First-principles data

monoclinic SnMgPb2S4 [P2/m, #10], on the lattice of Pb2MgSnSe4 | r2SCAN0 | theoretical minimum direct band gap: 1.457 eV
rhombohedral ScSr2 [R-3m, #166] | PBEsol | electronic DOS in a window of about ±0.2 eV centered on the Fermi energy: 2.186 states/eV per atom | mean carrier speed at the Fermi energy: 1.366 10⁵ m/s | G_VRH: 7.58 GPa | polycrystalline Young's modulus (Hill): 19.97 GPa | elastic stiffness c11: 27.12 GPa | elastic stiffness c12: 17.42 GPa
trigonal InBaP [P3m1, #156] | HSE06 | theoretical minimum direct band gap: 0.795 eV
Sn4GeTe5 [I4] | HSE06 | theoretical band gap E_g: 0.7 eV
rhombohedral ZnBeSeTe [R3m, #160] | PBEsol (remark: without LO-TO splitting) | highest-frequency Γ mode without LO–TO splitting: 519 cm⁻¹
tetragonal GaCu2TiLa [I-4m2, #119] | optB86b-vdW | theoretical band gap E_g: 0.0 eV
Cs4LiI5 [R-3m] | r2SCAN (remark: without LO-TO splitting) | highest-frequency Γ mode without LO–TO splitting: 197 cm⁻¹
tetragonal CuSc2Mg2 [I4/mmm, #139], -1.5% uniaxial strain along [100] | LDA | volume per atom: 19 Å^3/atom
orthorhombic Pt7PdZr [Fmm2, #42] | EAM (force field) | polycrystalline transverse sound velocity: 1.330 km s⁻¹ | Debye temperature from elastic wave velocities: 178.8 K
cubic CuNb3 [Pm-3n, #223] | r2SCAN | electronic DOS in a window of about ±0.2 eV centered on the Fermi energy: 1.330 states/eV per atom
TiVGe [I4/mmm] | vdW-DF-C09 | electronic DOS in a window of about ±0.2 eV centered on the Fermi energy: 0.575 states/eV per atom
GaB3P3Sb [Cm] | PET-OMat-S (machine-learned potential) (remark: without LO-TO splitting) | highest-frequency Γ mode without LO–TO splitting: 720 cm⁻¹
tetragonal TiGeO4 [I41/a, #88] | r2SCAN+rVV10+SOC | volume per atom: 9 Å^3/atom
rhombohedral HgCa2I4 [R-3m, #166] | r2SCAN+rVV10 | lowest zone-center optical phonon frequency (negative if imaginary): 17.06 cm⁻¹
TiS [P63/mmc], -2.4% biaxial strain in the (10-10) plane | LDA (remark: without LO-TO splitting) | highest-frequency Γ mode without LO–TO splitting: 397 cm⁻¹
monoclinic Sn3PdSr2 [Cm, #8] | HSE06 | bulk modulus: 51 GPa